CdZn5Te6 (space group Cm) / LDA (remark: doubtful: it includes the strain energy of another functional's geometry) / ΔE_f: -0.36 eV atom⁻¹
ordered Hg0.2Zn0.8Se0.2Te0.8 (space group Cm) / r²SCAN / ΔE_f: -0.52 eV atom⁻¹
La3P2S (space group P-3m1) / MACE-MPA-0 (machine-learned potential) / ΔE_f: -1.84 eV atom⁻¹
TaTiMoPt (space group I4/mmm) / r²SCAN / ΔE_f: -0.55 eV atom⁻¹
Zr3Ti3FeSe2 (space group P31m) / HSE06 (remark: doubtful: it includes the strain energy of another functional's geometry) / ΔE_f: -0.56 eV atom⁻¹
TaW5Au2 (space group P-4m2) / HSE06 (remark: doubtful: it includes the strain energy of another functional's geometry) / ΔE_f: 0.35 eV atom⁻¹
Mg4Y3Cu2 (space group C2/m) / LDA (remark: doubtful: it includes the strain energy of another functional's geometry) / ΔE_f: -0.06 eV atom⁻¹
ordered Zn1.5Cd0.5As2O7 (space group P1) / LDA (remark: doubtful: it includes the strain energy of another functional's geometry) / ΔE_f: -1.51 eV atom⁻¹
Ni2Cu13 (space group P-1) / PBEsol / ΔE_f: 0.00 eV atom⁻¹
Zr2InN (space group R-3m) / PET-MAD-S 1.6 (machine-learned potential) / ΔE_f: -1.23 eV atom⁻¹
Y2Sc2BiTe3 (space group Cmmm) / LAK (remark: doubtful: it includes the strain energy of another functional's geometry) / ΔE_f: -1.04 eV atom⁻¹
Tl7InTe4 (space group P3m1) / mBEEF (remark: doubtful: it includes the strain energy of another functional's geometry) / ΔE_f: -0.31 eV atom⁻¹
CsAsS3 (space group Immm) / PET-MAD-S 1.6 (machine-learned potential) / ΔE_f: -0.65 eV atom⁻¹
V2W7 (space group P-3m1) / PBEsol / ΔE_f: -0.08 eV atom⁻¹
ThZr3N4I4 (space group I4mm) / rev-vdW-DF2 / ΔE_f: -1.71 eV atom⁻¹
SiSn (space group I213) / r²SCAN / ΔE_f: 0.38 eV atom⁻¹
Ti3Br5Cl (space group Cm) / rev-vdW-DF2 (remark: doubtful: it relaxed to a cell whose proportions differ from the given one's by over 8%) / ΔE_f: -1.46 eV atom⁻¹
ordered Ba0.5Sr0.5S6 (space group C2) / PBEsol / ΔE_f: -0.56 eV atom⁻¹
ordered W0.5Mo0.5GeSi (space group Amm2) / LDA (remark: doubtful: it includes the strain energy of another functional's geometry) / ΔE_f: -0.29 eV atom⁻¹
K2Li2SnTe4 (space group Fmm2) / LDA (remark: doubtful: it includes the strain energy of another functional's geometry) / ΔE_f: -0.83 eV atom⁻¹
Y2PdGe (space group Amm2) / TM (remark: doubtful: it includes the strain energy of another functional's geometry) / ΔE_f: -0.91 eV atom⁻¹
Mg2Mo4NiRh5 (space group I4/mmm) / r²SCAN / ΔE_f: -0.22 eV atom⁻¹
In4SbTe3 (space group I4/mmm) / LDA (remark: doubtful: it includes the strain energy of another functional's geometry) / ΔE_f: -0.24 eV atom⁻¹
Ti4AuC2As (space group P-6m2) / r²SCAN / ΔE_f: -0.90 eV atom⁻¹
ordered NiSe1.5S0.5 (space group C2/m), isolated sheet, 1 layer thick / LDA (remark: doubtful: it includes the strain energy of another functional's geometry) / ΔE_f: -0.19 eV atom⁻¹
ordered Cu2Zn0.5Cd0.5SnS4 (space group C2) / PBEsol / ΔE_f: -0.46 eV atom⁻¹
ScTa4Fe5 (space group P4/mmm) / HSE06 (remark: doubtful: it includes the strain energy of another functional's geometry) / ΔE_f: 0.16 eV atom⁻¹
Ni3Sn2 (space group R-3m) / LDA (remark: doubtful: it includes the strain energy of another functional's geometry) / ΔE_f: -0.16 eV atom⁻¹; vs observed: Ni3Sn2 (NiAs type, P63/mmc): formation enthalpy -0.325 eV/atom (298 K)
BaNi2Si (space group Pmmn) / MACE-MPA-0 (machine-learned potential) / ΔE_f: -0.44 eV atom⁻¹
YbPd3Pt2 (space group Cmmm) / PBEsol (remark: doubtful: two programs disagree under PBEsol) / ΔE_f: -0.52 eV atom⁻¹
PtCuAl4 (space group C2/m) / r²SCAN / ΔE_f: -0.59 eV atom⁻¹
Sc3AgIn2 (space group P-3m1) / PET-OMat-S (machine-learned potential) / ΔE_f: -0.40 eV atom⁻¹